Calculated properties

At the r2SCAN+SOC level, Mg3PBrI2 (space group Pm) (remark: doubtful) shows a directionally averaged hole effective mass (harmonic mean) of 0.681 m₀.
At the r²SCAN level, Hg1 Mg1 S2 (space group P3m1, No. 156) shows a directionally averaged hole effective mass (harmonic mean) of 0.358 m₀.